First-principles data

LaYMg₂ in Fm-3m, cubic
functional: r2SCAN meta-GGA
mean imaginary dielectric constant ε₂ due to interband transitions at wavelengths of 800 to 2500 nm: 27

CaCuScTeSe2 in Cmcm
functional: r2SCAN meta-GGA
VB1–VB2 splitting: 0.12 eV

AgPt(SO₄)₂ in C2/m, monoclinic
functional: r2SCAN meta-GGA
m_e* (⊥ bc): 2.2 m_e
b-axis electron effective mass: 2.7 m_e
electron mass parallel to the c-axis: 28 m_e

PbZnNiO4 in Imma
functional: r2SCAN+U
conduction-band effective mass: 0.25 m_e

CaLa₂P₂ in P4/mbm, tetragonal
functional: r2SCAN+rVV10
average Bader charge of La: 1.38 e
average Bader charge of P: -1.81 e

Tl₃TiSb₃S₈ in R-3m, rhombohedral
functional: r2SCAN+rVV10
hull distance: 40 meV/atom
E_coh: 3.60 eV/atom
calculated density: 5.53 g/cc
formation energy E_f calculated with spin–orbit coupling (SOC): -0.563 eV/atom

CdNpVO₆ in C2/c, monoclinic
functional: r2SCAN meta-GGA
a-axis hole mass m_h,a: 27 m_e

MnCo₇ in Fm-3m, cubic
functional: r2SCAN meta-GGA
magnetic moment per atom: 1.98 μB per atom

Ta₂Al₄C₅ in R-3m, rhombohedral
functional: r2SCAN meta-GGA
EFG V_zz (Ta): -2.10 ×10²¹ V/m²
asymmetry parameter of the electric field gradient at Ta: 0.00
Ta quadrupolar coupling constant C_Q (absolute value): 161 MHz
highest Ta NQR frequency: 34.5 MHz

ScNi2Ge in Cmcm
functional: r2SCAN meta-GGA
small-sphere absorption in water over the 400–700 nm range: 14 μm²/μm³
small-sphere absorption in water over the 700–1350 nm range: 4.9 μm²/μm³

Th₄GeAsSe₂ in P2/m, monoclinic
functional: r2SCAN+rVV10
plasma frequency ω_p: 4.75 eV
root mean square (RMS) electron velocity on the Fermi surface: 6.26 ×10⁵ m/s
ρ·λ: 14.4 ×10⁻¹⁶ Ω m²
smallest intraband plasma frequency: 4.66 eV
max. plasma freq.: 4.91 eV
resistivity–mean free path product along the best axis: 14.0 ×10⁻¹⁶ Ω m²

Rb₂CeCoO₄ in I-4, tetragonal
functional: r2SCAN+U
average cobalt spin moment with its induced spin polarisation included: 3 Bohr magnetons

La₃PtN in Pnma, orthorhombic
functional: r2SCAN meta-GGA
reflectance trough wavelength: 430 nm
reflectivity at the dip wavelength: 25 %

ordered Ba₀.₆₂₅Sr₀.₂₅Ca₀.₁₂₅ in Pmc2₁, orthorhombic
functional: r2SCAN meta-GGA
barium 5p occupation number per atom: 6.0
centre of gravity of the occupied Ba 5p states with respect to the Fermi energy: -14.67 eV

Rh2GeSb in Pmc21
functional: r2SCAN meta-GGA
shear modulus: 76.5 GPa
Young's modulus E: 197 GPa
Poisson's ratio σ: 0.29
calculated density: 9.76 g/cc
bulk modulus −V(∂P/∂V): 153 GPa
universal anisotropic index: 0.22

CaLa₂Pd₄As₄ in Pmmm, orthorhombic
functional: r2SCAN meta-GGA
La quadrupolar coupling constant C_Q (absolute value): 8.86 MHz
highest La NQR frequency: 1.90 MHz

SrFeC in P4/nmm, tetragonal
functional: r2SCAN+rVV10
EFG V_zz (C): 1.38 ×10²¹ V/m²
asymmetry parameter of the electric field gradient at C: 0.00

CdZnTeSe in Cc
functional: r2SCAN+rVV10
C44: 28.0 GPa
C55: 28.0 GPa
C66: 12.3 GPa
C15: 0.4 GPa
C25: 0.9 GPa
C35: 0.2 GPa

Ac6CrSi2S14 in P1
functional: r2SCAN+rVV10
hull distance: 0.0 meV/atom
E_coh: 5.48 eV/atom
calculated density: 5.54 g/cc
formation energy E_f calculated with spin–orbit coupling (SOC): -2.021 eV/atom

YNbB3 in P21/m
functional: r2SCAN meta-GGA
Fermi-level density of states: 0.24 per eV per atom

C₁₆H₂₈CoN₂O₈ in P-1, triclinic
functional: r2SCAN+rVV10
300 K effective density of valence-band states N_V: 4.7e+20 per cm³
VB1–VB2 splitting in the spin channel of the VBM: 1.21 eV
absolute VBM↑–VBM↓ separation: 0.17 eV

Tl₆MgI₂Br₆ in Fm-3m, cubic
functional: HSE06 hybrid DFT
computed E_g (direct): 3.15 eV
computed E_g (with SOC): 2.57 eV
computed SOC-corrected minimum direct gap: 2.57 eV

CsNa₄Cu₃F₁₂ in Im-3, cubic
functional: r2SCAN meta-GGA
PDOS(E_F) of copper 3d orbitals per eV per atom of Cu: 2.32
PDOS(E_F) of fluorine 2p orbitals per eV per atom of F: 0.65

K4CdZnGe2 in C2/m
functional: r2SCAN meta-GGA
EFG V_zz (K): -1.14 ×10²¹ V/m²
asymmetry parameter of the electric field gradient at K: 0.36
K quadrupolar coupling constant C_Q (absolute value): 1.67 MHz
highest K NQR frequency: 0.852 MHz
EFG V_zz (Cd): -26.8 ×10²¹ V/m²
asymmetry parameter of the electric field gradient at Cd: 0.25